formula  space group  case  theory  work function [eV]
tetragonal Mg3Ru  I4/mmm  (100) slab, 4.1 Å slab  HISS  3.16
CaPtZn2  R3m  (11-20) surface, 6.5 Å film  r2SCAN meta-GGA  3.45
tetragonal ScV4Ru5  P4/mmm  (101) slab, 11.8 Å slab  r2SCAN meta-GGA  3.98
tetragonal Zr2PdAl2  P4/mbm  (100) slab, 16.2 Å slab  DFT (PBEsol)  3.58